Computed values

compound	case	method	remark	result
amorphous Ga-Zn-O with Ga:Zn = 1:2	O atom (bonded to 2 Ga and 1 Zn; 3.82 Å from the defect) at interstitial H (charge +1; as a hydroxyl; nearest metals Ga at 2.4 Å, Zn at 2.5 Å, Zn at 2.5 Å, Zn at 2.7 Å and Zn at 2.7 Å)	DFT (r2SCAN)	such values missed their lab check; a learned potential made the glass; includes a lasting rearrangement of the glass; the sign means little, as η is near 1	electric quadrupole coupling constant C_Q of the O-17 nucleus 4.00 MHz; quadrupole asymmetry parameter η 0.92
In-Ga-Zn oxide (amorphous, 3:2:1 metal atomic ratio)	O atom (bonded to 2 In and 1 Ga at 1.87 to 2.20 Å), defect-free, melt-quenched sample 7	LAK on r2SCAN geometries	such values missed their lab check; a learned potential made the glass	electric quadrupole coupling constant C_Q of the O-17 nucleus 4.40 MHz
In2O3 in the amorphous state	O atom (bonded to 4 In at 2.10 to 2.32 Å), defect-free, melt-quenched sample 5	r2SCAN with semicore states	such values missed their lab check; a learned potential made the glass	electric quadrupole coupling constant C_Q of the O-17 nucleus 2.78 MHz
amorphous In-Ga-O with In:Ga = 3:1	O atom (bonded to 2 In and 1 Ga; 2.88 Å from the defect) at interstitial H (charge +1; as a hydroxyl; nearest metals In at 2.5 Å, In at 2.7 Å, In at 2.9 Å, In at 3.0 Å and In at 3.1 Å)	DFT (r2SCAN)	such values missed their lab check; a learned potential made the glass	electric quadrupole coupling constant C_Q of the O-17 nucleus 5.79 MHz; quadrupole asymmetry parameter η 0.38
amorphous Ga-Zn-O with Ga:Zn = 1:1	O atom (bonded to 1 Ga and 2 Zn at 1.81 to 2.05 Å), defect-free, melt-quenched sample 3	LAK on r2SCAN geometries	such values missed their lab check; a learned potential made the glass	electric quadrupole coupling constant C_Q of the O-17 nucleus 3.39 MHz
amorphous Ga-Zn oxide (Ga:Zn = 2:1)	O atom (of a hydroxyl; neighbours Ga at 1.87 Å (which has 5 O), Ga at 1.98 Å (5 O); H at 0.980 Å; 0.98 Å from the defect) at interstitial H (charge +1; as a hydroxyl; nearest metals Ga at 2.4 Å, Zn at 2.5 Å, Ga at 2.6 Å, Ga at 3.0 Å and Ga at 3.1 Å)	LAK on r2SCAN geometries	such values missed their lab check; a learned potential made the glass	electric quadrupole coupling constant C_Q of the O-17 nucleus 7.04 MHz; quadrupole asymmetry parameter η 0.61
In-Ga-Zn oxide (amorphous, 2:1:3 metal atomic ratio)	O atom (bonded to 1 Ga and 2 Zn; 2.79 Å from the defect) at an O vacancy with two H 3.6 and 3.9 Å away (charge +2; as one H on metal and a hydroxyl; the missing O was bonded to 1 In and 3 Zn; the metals nearest to the vacant site are Zn at 1.7 Å, Zn at 2.2 Å, Zn at 2.2 Å, In at 2.5 Å and Zn at 3.0 Å)	HSE06 on r2SCAN geometries	such values missed their lab check; a learned potential made the glass	electric quadrupole coupling constant C_Q of the O-17 nucleus -3.84 MHz
In-Ga-Zn oxide (amorphous, 1:3:2 metal atomic ratio)	O atom (bonded to 2 Ga and 1 Zn; 3.95 Å from the defect) at interstitial H (charge +1; as a hydroxyl; nearest metals Zn at 2.3 Å, In at 2.6 Å, Ga at 2.8 Å, Zn at 2.9 Å and Ga at 2.9 Å)	LAK on r2SCAN geometries	such values missed their lab check; a learned potential made the glass; includes a lasting rearrangement of the glass	electric quadrupole coupling constant C_Q of the O-17 nucleus -2.81 MHz
In-Ga-Zn oxide (amorphous, 4:1:1 metal atomic ratio)	O atom (bonded to 3 In; 3.99 Å from the defect) at interstitial H (charge -1; as a hydroxyl; nearest metals In at 2.4 Å, Ga at 2.5 Å, In at 2.5 Å, In at 2.6 Å and Zn at 2.7 Å)	HSE06 on r2SCAN geometries	such values missed their lab check; a learned potential made the glass; it may ionize in a larger cell; metals trap two of the electrons, and in HSE06 such forms are almost never as stable as charge +1; includes a lasting rearrangement of the glass	electric quadrupole coupling constant C_Q of the O-17 nucleus 3.66 MHz
amorphous InGaZnO4 generated with a cooling rate of 3 K/ps	O atom (bonded to 1 In, 1 Ga and 1 Zn; 3.29 Å from the defect) at an O vacancy (charge 0; the missing O was bonded to 1 In, 1 Ga and 1 Zn; nearest metals Ga at 1.6 Å, Zn at 1.6 Å, In at 1.9 Å, Ga at 3.5 Å and Ga at 3.6 Å)	LAK on r2SCAN geometries	such values missed their lab check; a learned potential made the glass	electric quadrupole coupling constant C_Q of the O-17 nucleus 4.72 MHz
Ga2O3 in the amorphous state	O atom (bonded to 3 Ga; 3.37 Å from the defect) at an O vacancy with one H 2.1 Å away (charge -1; as H on metal; the missing O was bonded to 3 Ga; the metals nearest to the vacant site are Ga at 1.4 Å, Ga at 1.6 Å, Ga at 2.2 Å, Ga at 3.2 Å and Ga at 3.6 Å)	DFT (r2SCAN)	such values missed their lab check; a learned potential made the glass; metals trap two of the electrons	electric quadrupole coupling constant C_Q of the O-17 nucleus 6.14 MHz; quadrupole asymmetry parameter η 0.68
In-Ga-Zn oxide (amorphous, 2:1:2 metal atomic ratio)	O atom (bonded to 2 In, 1 Ga and 1 Zn; 3.69 Å from the defect) at interstitial H (charge -1; as a hydroxyl; nearest metals Zn at 2.6 Å, In at 2.6 Å, In at 2.9 Å, In at 2.9 Å and In at 3.0 Å)	DFT (r2SCAN)	such values missed their lab check; a learned potential made the glass; it may ionize in a larger cell; metals trap two of the electrons, and in HSE06 such forms are almost never as stable as charge +1	electric quadrupole coupling constant C_Q of the O-17 nucleus 1.20 MHz; quadrupole asymmetry parameter η 0.41